Calculated properties

H-terminated Si$_{0.5}$Ge$_{0.5}$(100)-(2×1) with one H per dimer atom, etch step (*Ge)(*Si)(*SiH)GeH + HF(g) → (*Ge)(*SiH)GeHF + *SiH (HF breaking the Ge-Si back bond), reacting Ge (pre-reaction bonds Ge–H 1.54, Ge–Si 2.40/2.46, Ge–Ge 2.44 Å), 2.40 Å bond broken, 1.22 nm² slab cell by HSE06-D3(BJ)//r²SCAN+rVV10 (remark: r2SCAN+rVV10 missed its lab check on barriers; one random arrangement of the alloy) → energy barrier from the adsorbed reactants to the transition state 2.00 eV, ΔE$_{TS}$ vs. isolated reactants 1.80 eV, energy barrier for the reverse reaction 1.39 eV, overall E$_a$ (max. rise from any state to a later state) 2.00 eV
α-cristobalite SiO$_2$(101) with 4.9 ≡Si-OH per nm² (one OH per surface Si bearing it), etch step (*CH2)(*O)2SiF + HF(g) + NH3(g) → (*O)2SiF2 + *CH3 + NH3(g) (HF breaking the Si-C back bond, with NH3 as the proton's relay; CH2 in place of one of the site's O neighbours), 1.63 nm² supercell by ωB97M-V//r²SCAN+rVV10 with a CCSD(T) cluster correction (remark: r2SCAN+rVV10 missed its lab check on barriers) → intrinsic activation energy (relative to the adsorbed reactant) 2.33 eV, ΔE$_{TS}$ (relative to the separated reactants) 1.00 eV, activation energy of the reverse reaction, measured from the adsorbed products 2.09 eV
2×1 reconstruction of the clean Si(001) surface, reaction SnH4(g) → SnH3* + H* (dissociative adsorption) at the two atoms of one dimer (bare Si and bare Si), 2.36 nm² supercell by rev-vdW-DF2//r²SCAN+rVV10 (remark: r2SCAN+rVV10 missed its lab check on barriers; a barrierless path may exist) → activation barrier from the adsorbed state 0.10 eV, energetic span of the reaction path (largest rise from any state to a later one) 0.10 eV
Cl-covered Ge(001)-2×1, reaction AsH3(g) + Cl* → AsH2* + HCl(g) (exchange with a surface group; the two bonds swap partners) at a surface Ge atom, 2.56 nm² cell by RPBE//r²SCAN+rVV10 (remark: not checked against measurements; a higher saddle may lie on the way; the saddle covers only a later part of the step) → activation barrier from the adsorbed state 1.29 eV, energy of the transition state above the separated reactants 1.40 eV, overall reaction barrier, maximum energy rise from any state to a subsequent state, including product desorption 1.40 eV
(0001) surface of β-Si$_3$N$_4$ terminated by F (6.0 nm⁻²) and NH (6.0 nm⁻²), etch step (*N)2(*NH)SiF + HF(g) + H2O(g) → (*N)(*NH)SiF2 + *NH + H2O(g) (HF breaking the Si-N back bond (to *N), with H2O as the proton's relay), cell area 1.50 nm² by RPBE//r²SCAN+rVV10 (remark: r2SCAN+rVV10 missed its lab check on barriers) → energy barrier from the adsorbed reactants to the transition state 1.49 eV, ΔE$_{TS}$ vs. isolated reactants 1.16 eV, activation energy of the reverse reaction starting from the adsorbed products 0.41 eV
clean GaN (10-10) facet, reaction NH2N(CH3)2(g) → NH2* + N(CH3)2* (dissociative adsorption; NH2 goes to the N atom and N(CH3)2 to the Ga atom) at two top atoms that face each other across a trough (bare Ga and bare N), 1.32 nm² supercell by rev-vdW-DF2//r²SCAN+rVV10 (remark: r2SCAN+rVV10 missed its lab check on barriers) → activation barrier from the adsorbed state 2.38 eV, energy of the transition state above the separated reactants 0.28 eV, activation energy for the back reaction 1.58 eV
bare m-HfO$_2$(001) surface, etch step CF3I(g) → CF3 (on 1 O) + I (on 2 Hf), with the surface's O-Hf and Hf-O formed, and O-Hf and Hf-O parted (CF3I breaking its C-I bond), 1.06 nm² supercell by HSE06-D3(BJ)//r²SCAN+rVV10 (remark: not checked against measurements; the surface is metastable, as it has a lower form) → intrinsic activation energy (relative to the adsorbed reactant) 1.89 eV, ΔE$_{TS}$ (relative to the separated reactants) 1.09 eV, energy barrier for the back reaction 4.46 eV, effective barrier, defined as the largest rise from any state to a later state 1.89 eV
amorphous GeSe2, reaction Se-Se + CH3OH → Se-OCH3 + H-Se of one molecule with one Se-Se bond, at one 2.34 Å bond picked as typical, with the attacked Se bonded to 1 Se and 1 Ge, and the leaving Se to 1 Se and 1 Ge at an angle of 98° to the bond by r²SCAN on r²SCAN+rVV10 geometries (remark: barely checked against measurements; a learned potential made the glass; other bonds change too; probably about 0.2 eV too low, to judge by coupled cluster on molecules) → activation energy relative to the molecule's lowest-energy state next to the bond 2.35 eV
fluorinated wurtzite ZnO(10-10) with 11.9 F/nm², ligand transfer F* + SiH4 → H* + SiH3F, which hands H to a top Zn atom (originally bonded to 4 F and 1 O), 1.34 nm² supercell by RPBE//r²SCAN+rVV10 (remark: r2SCAN+rVV10 missed its lab check on barriers; the surface is metastable, as it has a lower form) → intrinsic activation energy (relative to the adsorbed reactant) 0.80 eV, ΔE$_{TS}$ (relative to the separated reactants) 1.12 eV, activation energy of the reverse reaction, measured from the adsorbed products 0.59 eV, overall activation energy with desorption included, taken as the largest climb from any state to a later one 1.12 eV
α-Al$_2$O$_3$(0001) after chlorination, bearing 5.1 terminal Cl and 5.1 bridging OH per nm², reaction O-H* + SiH2(NEt2)2 → O-SiH2(NEt2)* + HNEt2 (first ligand exchange), 1.37 nm² supercell by HSE06-D3(BJ)//r²SCAN+rVV10 (remark: r2SCAN+rVV10 missed its lab check on barriers) → energy barrier measured from an intermediate 2.08 eV, energy of the transition state above the separated reactants 0.28 eV, reverse barrier from an intermediate 2.32 eV
amorphous-phase AlF$_3$, ligand transfer F* + TiCl4 → Cl* + TiFCl3, which hands Cl to a top Al atom (originally bonded to 5 F), 1.39 nm² supercell by r²SCAN+rVV10 (remark: this method missed its lab check on barriers; a lower path may exist; one site of one small amorphous model; the barrier may be largely the molecule's release from another site) → intrinsic activation energy (relative to the adsorbed reactant) 0.75 eV, ΔE$_{TS}$ (relative to the separated reactants) -0.07 eV, activation energy of the reverse reaction, measured from the adsorbed products 0.94 eV, overall activation energy with desorption included, taken as the largest climb from any state to a later one 1.13 eV
δ-ZnCl$_2$ cut to expose its (100) plane, ligand transfer Cl* + Hacac → acac* + HCl, which hands acac to a top Zn atom (originally bonded to 4 Cl), 1.82 nm² supercell by RPBE//r²SCAN+rVV10 (remark: r2SCAN+rVV10 missed its lab check on barriers; a lower path may exist) → intrinsic activation energy (relative to the adsorbed reactant) 1.78 eV, ΔE$_{TS}$ (relative to the separated reactants) 2.01 eV, activation energy of the reverse reaction, measured from the adsorbed products 0.26 eV